BiSbTe3 (space group P2/m), interstitial Ti, an ordered alloy | r2SCAN+rVV10 | r_min(Ti–Te), charge state q = +3: 2.81 Å | r_min(Ti–Sb), charge state q = 0: 2.75 Å